First-principles data

* NaP2SbS6 (P2_1), S-site As (site 5 of 6), 1 in every 24 substituted: DD-r²SCANH calculated gap between filled and empty levels 2.080 eV, net spin moment of the cell 1 μB, largest spin moment on one atom 0.375 μB
* TiSi (Cmmm), (100) surface, 9.0 Å slab: rVV10 work function 4.13 eV
* MoMn2Al, (110)-oriented film, about 8 Å thick, with gallium in place of the outermost aluminum: DFT-r2SCAN (remark: doubtful) work function 4.67 eV
* Co2PtAl4 (C2/m): PBEsol+DMFT calculated band gap 0.00 eV
* MgInBi (F-43m), neutral Mg interstitial, cell size N_atoms = 24: PBEsol0 (remark: doubtful) net spin moment of the cell 0.248 μB, largest spin moment on one atom 0.010 μB
* Sc3Sb2Te, (010)-oriented film, slab thickness ca. 12 Å, Miller indices {110} in the underlying cubic lattice, As substitution at the outermost Sb positions: SOGGA work function 3.76 eV
* In3Al2Sb5 (R3m): DFT-HSE06 volume 32.7 Å³/atom
* TaP (I4_1md): DFT-HSE06 calculated gap between filled and empty levels 0.000 eV
* NiAl2, (100)-oriented film, ~8 Å thick ({100} of the parent tetragonal lattice): optB88-vdW density of states within about 0.2 eV of the Fermi level 0.323 states/eV per atom
* CaMn2SnO6 (R3), Sn-site Ga, 1 in every 4 substituted: MS-PBEl (remark: doubtful: it includes the strain energy of another functional's geometry) substitution energy -0.11 eV
* Ca2CoPt3Si4 (P-4m2), neutral Co-on-Si antisite defect (site 2 of 3), cell size N_atoms = 30: r²SCAN+rVV10 (remark: doubtful) net spin moment of the cell 4.344 μB
* BaAgBi (P-6m2), (11-20) surface, 7.3 Å film: r²SCAN+SOC density of states within about 0.2 eV of the Fermi level 0.243 states/eV per atom
* KMo3Te3 (P6_3/m): DFT-HSE06 bulk modulus 28 GPa
* ScTi7Ni4 (Cm), dopants far apart: HISS density of states within about 0.4 eV of the Fermi level 0.429 states/eV per atom
* Zr4NiGe (I422), (100) surface, 9.7 Å slab: HSEsol density of states within about 0.2 eV of the Fermi level 0.891 states/eV per atom
* ordered Cs1.5Na1.5As (R-3m), Na-site Pb, 1 in every 12 substituted: DFT-PBEsol (remark: doubtful: the moment doesn't fit the electron count, so bands are partly filled on this k-mesh) net spin moment of the cell 2.75 μB, largest spin moment on one atom 0.404 μB